First-principles data

Q: What does SevenNet-0 (machine-learned potential) give for ordered BaPb3Se2.5S1.5 (space group I4/mmm, No. 139)?
A: The maximum zone-centre vibrational frequency of the computational cell is 181.7 cm⁻¹.

Task: estimate the DFT-HSE06 result for the point defect Ga_In (site 2 of 2) in In3Sc12Zr (space group P4/mmm, No. 123) (sublattice concentration 1/6).
Answer: DOS within ~0.4 eV of EF 1.040 states/eV per atom

Task: estimate the PET-OMAD-S (machine-learned potential) result for Y3Ta6ON11 (space group Cm) (middle pair).
Answer: binding energy Eb of the defect pair (negative for attraction) -0.094 eV

Task: estimate the DFT-r2SCAN result for monoclinic Ni3Se4.
Answer: minimum distance between any two atoms 2.381 Å

Task: estimate the DFT-HSE06 result for Mg substituting for Sn (next to 4 Si) in Si2GeSn (space group P1) (1 in 8) (remark: doubtful: it includes the strain energy of another functional's geometry).
Answer: energy of substitution 1.15 eV

Q: What does DFT (LDA) give for the (100) facet of AsGeW (space group C2/m, No. 12) (12.0 Å thick)?
A: The work function is 5.09 eV.

Task: estimate the revTPSS result for B3V (space group C2/m, No. 12).
Answer: DOS within ~0.4 eV of EF 0.185 states/eV per atom

Q: What does DFT-PBEsol give for the (110) facet of RhTaZr2 (space group P4/mmm, No. 123) (9.3 Å thick)?
A: The DOS within ~0.2 eV of EF is 1.005 states/eV per atom.